Simulation summary

intermetallic Y2Cu2Zn in P4/mbm | DFT (r2SCAN) | Y-site V_zz: 2.87 ×10²¹ V/m² | η of the EFG at Y: 0.46 | Cu-site V_zz: 4.73 ×10²¹ V/m² | η of the EFG at Cu: 0.16 | magnitude of the Cu quadrupole coupling constant: 25.1 MHz | highest nuclear quadrupole resonance frequency of copper: 12.6 MHz
clerite (MnS4Sb2) | DFT (r2SCAN) | Mn-site V_zz: 1.13 ×10²¹ V/m² | η of the EFG at Mn: 0.27 | magnitude of the Mn quadrupole coupling constant: 9.02 MHz | highest nuclear quadrupole resonance frequency of manganese: 2.67 MHz
RbGdMnS3 (rubidium gadolinium manganese sulfide) in Cmcm | r2SCAN+rVV10 | Rb-site V_zz: 1.78 ×10²¹ V/m² | η of the EFG at Rb: 0.37 | magnitude of the Rb quadrupole coupling constant: 5.73 MHz | highest nuclear quadrupole resonance frequency of rubidium: 2.93 MHz | Gd-site V_zz: 8.77 ×10²¹ V/m² | η of the EFG at Gd: 0.50
Ti5Si2Te2 in Cmce | DFT (r2SCAN) | Si-site V_zz: 1.56 ×10²¹ V/m² | η of the EFG at Si: 0.17 | Te-site V_zz: 7.41 ×10²¹ V/m² | η of the EFG at Te: 0.89
intermetallic Mg6Pd10Cu in P-31m | DFT (r2SCAN) | Mg-site V_zz: 0.58 ×10²¹ V/m² | η of the EFG at Mg: 0.21 | magnitude of the Mg quadrupole coupling constant: 2.79 MHz | highest nuclear quadrupole resonance frequency of magnesium: 0.831 MHz | Cu-site V_zz: -0.28 ×10²¹ V/m² | η of the EFG at Cu: 0.00
Cu2FS in R-3m | DFT (r2SCAN) | Cu-site V_zz: -5.92 ×10²¹ V/m² | η of the EFG at Cu: 0.00 | magnitude of the Cu quadrupole coupling constant: 31.5 MHz | highest nuclear quadrupole resonance frequency of copper: 15.7 MHz | S-site V_zz: -10.6 ×10²¹ V/m² | η of the EFG at S: 0.00
intermetallic MgAg7Zn5 in Imm2 | DFT (r2SCAN) | Mg-site V_zz: 0.38 ×10²¹ V/m² | η of the EFG at Mg: 0.46 | magnitude of the Mg quadrupole coupling constant: 1.82 MHz | highest nuclear quadrupole resonance frequency of magnesium: 0.527 MHz
LaIrPH in P4/nmm | DFT (r2SCAN) | H-site V_zz: 0.01 ×10²¹ V/m²
Nd3InC (neodymium indium carbide) in Pm-3m | DFT (r2SCAN) | In-site V_zz: 0.00 ×10²¹ V/m² | C-site V_zz: 0.00 ×10²¹ V/m²
intermetallic YMgPd4In2 in R-3m | DFT (r2SCAN) | Y-site V_zz: -0.53 ×10²¹ V/m² | η of the EFG at Y: 0.00 | Mg-site V_zz: -0.46 ×10²¹ V/m² | η of the EFG at Mg: 0.00 | magnitude of the Mg quadrupole coupling constant: 2.22 MHz | highest nuclear quadrupole resonance frequency of magnesium: 0.666 MHz
ZrTa3 in Cmmm | DFT (r2SCAN) | Zr-site V_zz: -13.2 ×10²¹ V/m² | η of the EFG at Zr: 0.42 | magnitude of the Zr quadrupole coupling constant: 56.0 MHz | highest nuclear quadrupole resonance frequency of zirconium: 16.3 MHz
K6SrBr8 (potassium strontium bromide) in Fm-3m | r2SCAN+rVV10 | K-site V_zz: 0.40 ×10²¹ V/m² | η of the EFG at K: 0.65 | magnitude of the K quadrupole coupling constant: 0.579 MHz | highest nuclear quadrupole resonance frequency of potassium: 0.310 MHz | Sr-site V_zz: 0.00 ×10²¹ V/m²
Sc2S (scandium sulfide) in P63/mmc | DFT (r2SCAN) | Sc-site V_zz: -1.78 ×10²¹ V/m² | η of the EFG at Sc: 0.00 | magnitude of the Sc quadrupole coupling constant: 9.48 MHz | highest nuclear quadrupole resonance frequency of scandium: 2.03 MHz | S-site V_zz: 2.22 ×10²¹ V/m² | η of the EFG at S: 0.00
CaPdPtSi2 (calcium palladium platinum silicide) in I-4m2 | DFT (r2SCAN) | Ca-site V_zz: -0.70 ×10²¹ V/m² | η of the EFG at Ca: 0.00 | magnitude of the Ca quadrupole coupling constant: 0.692 MHz | highest nuclear quadrupole resonance frequency of calcium: 0.148 MHz | Pd-site V_zz: 2.43 ×10²¹ V/m² | η of the EFG at Pd: 0.00
Po3Tl2 in C2/c | r2SCAN+rVV10 | Tl-site V_zz: 6.66 ×10²¹ V/m² | η of the EFG at Tl: 0.88
Ge3O9Sb2 in P63/m | r2SCAN+rVV10 | Ge-site V_zz: 5.19 ×10²¹ V/m² | η of the EFG at Ge: 0.35 | magnitude of the Ge quadrupole coupling constant: 24.6 MHz | highest nuclear quadrupole resonance frequency of germanium: 4.06 MHz | Sb-site V_zz: -40.2 ×10²¹ V/m² | η of the EFG at Sb: 0.00
Rb2TlUTe4 (rubidium thallium uranium telluride) in P2/m | r2SCAN+rVV10 | Tl-site V_zz: 4.42 ×10²¹ V/m² | η of the EFG at Tl: 0.32
intermetallic Sc3ZrCu8 in P3m1 | DFT (r2SCAN) | Zr-site V_zz: -1.22 ×10²¹ V/m² | η of the EFG at Zr: 0.00 | magnitude of the Zr quadrupole coupling constant: 5.17 MHz | highest nuclear quadrupole resonance frequency of zirconium: 1.55 MHz
Pd3SnTe (palladium tin telluride) in Pmc21 | DFT (r2SCAN) | Sn-site V_zz: 14.5 ×10²¹ V/m² | η of the EFG at Sn: 0.32 | Te-site V_zz: -18.8 ×10²¹ V/m² | η of the EFG at Te: 0.67
intermetallic YMg11Ag in C2/m | DFT (r2SCAN) | Y-site V_zz: -0.89 ×10²¹ V/m² | η of the EFG at Y: 0.82 | Ag-site V_zz: -2.06 ×10²¹ V/m² | η of the EFG at Ag: 0.65
PtSnO4 (platinum tin oxide) in C2/m | r2SCAN+rVV10 | Sn-site V_zz: 16.4 ×10²¹ V/m² | η of the EFG at Sn: 0.17
Hf2NbZn3 in P4/mmm | DFT (r2SCAN) | Hf-site V_zz: -3.74 ×10²¹ V/m² | η of the EFG at Hf: 0.00 | magnitude of the Hf quadrupole coupling constant: 304 MHz | highest nuclear quadrupole resonance frequency of hafnium: 65.2 MHz | Nb-site V_zz: -0.76 ×10²¹ V/m² | η of the EFG at Nb: 0.00
MgMnTe4 (magnesium manganese telluride) in P21/c | r2SCAN+rVV10 | Mg-site V_zz: 0.24 ×10²¹ V/m² | η of the EFG at Mg: 0.61 | magnitude of the Mg quadrupole coupling constant: 1.18 MHz | highest nuclear quadrupole resonance frequency of magnesium: 0.332 MHz | Mn-site V_zz: 0.71 ×10²¹ V/m² | η of the EFG at Mn: 0.07
Fr2YCuCl6 (francium yttrium copper chloride) in Fm-3m | r2SCAN+rVV10 | Fr-site V_zz: 0.00 ×10²¹ V/m² | Y-site V_zz: 0.00 ×10²¹ V/m² | Cu-site V_zz: 0.00 ×10²¹ V/m² | Cl-site V_zz: 6.84 ×10²¹ V/m² | η of the EFG at Cl: 0.00 | magnitude of the Cl quadrupole coupling constant: 13.5 MHz
Sc4SiPTe2 in P2/m | DFT (r2SCAN) | Si-site V_zz: -0.26 ×10²¹ V/m² | η of the EFG at Si: 0.77 | P-site V_zz: -0.09 ×10²¹ V/m² | η of the EFG at P: 0.46
intermetallic La4PdAgAu2 in R-3m | DFT (r2SCAN) | Pd-site V_zz: 2.36 ×10²¹ V/m² | η of the EFG at Pd: 0.00 | magnitude of the Pd quadrupole coupling constant: 37.6 MHz | highest nuclear quadrupole resonance frequency of palladium: 11.3 MHz | Ag-site V_zz: -2.67 ×10²¹ V/m² | η of the EFG at Ag: 0.00
IrNb3S6 in P6322 | DFT (r2SCAN) | S-site V_zz: 7.83 ×10²¹ V/m² | η of the EFG at S: 0.21 | magnitude of the S quadrupole coupling constant: 13.1 MHz | highest nuclear quadrupole resonance frequency of sulfur: 6.62 MHz
marcasite LiO2 | DFT (r2SCAN) | Li-site V_zz: -0.12 ×10²¹ V/m² | η of the EFG at Li: 0.21 | magnitude of the Li quadrupole coupling constant: 0.116 MHz | highest nuclear quadrupole resonance frequency of lithium: 0.059 MHz | O-site V_zz: -25.0 ×10²¹ V/m² | η of the EFG at O: 0.84
RbF3 (rubidium fluoride) in P212121 | DFT (r2SCAN) | Rb-site V_zz: 1.53 ×10²¹ V/m² | η of the EFG at Rb: 0.99 | magnitude of the Rb quadrupole coupling constant: 4.92 MHz | highest nuclear quadrupole resonance frequency of rubidium: 2.84 MHz
intermetallic Mg2NiZn3 in R-3m | DFT (r2SCAN) | Mg-site V_zz: 0.35 ×10²¹ V/m² | η of the EFG at Mg: 0.00 | magnitude of the Mg quadrupole coupling constant: 1.68 MHz | highest nuclear quadrupole resonance frequency of magnesium: 0.504 MHz | Zn-site V_zz: -6.05 ×10²¹ V/m² | η of the EFG at Zn: 0.22
intermetallic Nb3WMo in C2/m | DFT (r2SCAN) | W-site V_zz: -5.03 ×10²¹ V/m² | η of the EFG at W: 0.55
K2O6TeTi in R3 | DFT (r2SCAN) | Ti-site V_zz: 1.00 ×10²¹ V/m² | η of the EFG at Ti: 0.00 | magnitude of the Ti quadrupole coupling constant: 5.94 MHz | highest nuclear quadrupole resonance frequency of titanium: 1.27 MHz | Te-site V_zz: -0.47 ×10²¹ V/m² | η of the EFG at Te: 0.00